First-principles data

ZrTiSnS6, neutral Sn-on-Ti antisite in a sheet, 36-atom cell
functional: GGA-PBEsol
ionization energy: 6.43 eV